DFT results

revPBE+D3(BJ) predicts that GeSi2N4 (P2_1/m) (under 15 GPa) has a hole conductivity effective mass (directional harmonic mean) of 1.115 m₀. GLLB-SC gives Ge2SeTe (Cm) ((010) in-plane biaxial strain of -1%) a hole conductivity effective mass (directional harmonic mean) of 0.230 m₀. PBE+D3(BJ) predicts that high tridymite (silica) ((11-20) in-plane biaxial strain of -3%) (remark: doubtful) has a hole conductivity effective mass (directional harmonic mean) of 1.424 m₀. vdW-DF-cx predicts that Zn4HfGeSi2N8 (P1) (remark: doubtful) has a hole conductivity effective mass (directional harmonic mean) of 1.786 m₀. PBE predicts that Sr2CaMoO6 (Fm-3m) (under 4.5 GPa) (remark: doubtful) has a hole conductivity effective mass (directional harmonic mean) of 1.562 m₀. SCAN gives aluminum oxychloride (Pmmn) (remark: doubtful) a hole conductivity effective mass (directional harmonic mean) of 1.793 m₀. PBE+D3(BJ) gives MoWS2Se2 (P-6m2) a hole conductivity effective mass (directional harmonic mean) of 0.760 m₀. PBEsol gives Li5PO (F-43m) a hole conductivity effective mass (directional harmonic mean) of 0.332 m₀. PBEsol predicts that SnGe2SeTe2 (P3m1) has a hole conductivity effective mass (directional harmonic mean) of 0.106 m₀. r2SCAN predicts that InAlPAs (Pm) has a hole conductivity effective mass (directional harmonic mean) of 0.241 m₀. PBE+D3(BJ) predicts that GeSi2O6 (C222) (under 6 GPa) (remark: doubtful) has a hole conductivity effective mass (directional harmonic mean) of 2.344 m₀. LDA predicts that Sr3ZrHfTiO9 (Amm2) (at 10 GPa) has a hole conductivity effective mass (directional harmonic mean) of 1.312 m₀. r2SCAN gives Sn2GeSi3N8 (Pm) (uniaxial strain ε = -1.2% along [001]) (remark: doubtful) a hole conductivity effective mass (directional harmonic mean) of 2.178 m₀. PBE gives Ti3SiO8 (P2/m) ((001) in-plane biaxial strain of -1.2%) a hole conductivity effective mass (directional harmonic mean) of 2.412 m₀. PBE gives Li2Co3TaO8 (R-3m) (uniaxial strain ε = +2% along [0001]) a hole conductivity effective mass (directional harmonic mean) of 2.384 m₀. AM05 gives AgAu3O2 (R-3m) a hole conductivity effective mass (directional harmonic mean) of 0.344 m₀, an arithmetic mean of the Voigt and Reuss shear moduli of 9.82 GPa, a Young's modulus (Voigt–Reuss–Hill average) of 28.40 GPa, an elastic constant C11 of 125.3 GPa and an elastic constant C12 of 74.99 GPa. PBEsol gives C5Si (P-3m1) a hole conductivity effective mass (directional harmonic mean) of 0.581 m₀, an arithmetic mean of the Voigt and Reuss shear moduli of 298.8 GPa, a Young's modulus (Voigt–Reuss–Hill average) of 683.4 GPa, an elastic constant C11 of 714.5 GPa and an elastic constant C12 of 107.0 GPa. GLLB-SC gives hydrogen chloride (I4mm) (under 3 GPa) a hole conductivity effective mass (directional harmonic mean) of 1.189 m₀. PBEsol gives Ge3Si3N8 (Pm) a hole conductivity effective mass (directional harmonic mean) of 1.230 m₀. PBEsol+D3 gives Mg2AsI (R3m) (remark: doubtful) a hole conductivity effective mass (directional harmonic mean) of 0.328 m₀. PBE predicts that CdHgIn2Al2O8 (Pm) (-2.4% (001) biaxial strain, out-of-plane dimension fixed) (remark: doubtful) has a hole conductivity effective mass (directional harmonic mean) of 2.282 m₀. PBE predicts that Zn3O2S (Imm2) (at 6 GPa) (remark: doubtful) has a hole conductivity effective mass (directional harmonic mean) of 0.342 m₀. GLLB-SC gives Ag2LiScBr6 (Fm-3m) (under 6 GPa) (remark: doubtful) a hole conductivity effective mass (directional harmonic mean) of 0.980 m₀. revPBE gives Ag2FBr (P4/nmm) (remark: doubtful: it relaxed to a cell whose proportions differ from the given one's by over 8%) a hole conductivity effective mass (directional harmonic mean) of 1.299 m₀.